Calculated properties

We ran r2SCAN meta-GGA on rhombohedral ClHLu in R3̄m and found that its electron-phonon coupling strength is 0.20, its percentage of the electron-phonon coupling constant λ from the three lowest branches is 23 %, its superconducting transition temperature is 0.00 K, its superconducting Tc from anisotropic theory is 0.00 K, its phonon-enhanced Sommerfeld coefficient is 1.6 mJ/(K² mol of formula units) and its total DOS at the Fermi level (both spins) is 0.19 per eV per atom.
We ran r2SCAN meta-GGA on tetragonal Dy₂InPd₂ in P4/mbm and found that its electron-phonon coupling strength is 0.39, its percentage of the electron-phonon coupling constant λ from the three lowest branches is 21 %, its SC transition temperature with 4f magnetism ignored is 0.13 K, its anisotropic superconducting T_c neglecting 4f magnetic moments is 0.21 K, its critical temperature T_c from McMillan's formula with 4f magnetism ignored is 0.15 K and its superconducting T_c^AD with 4f magnetism ignored is 0.15 K.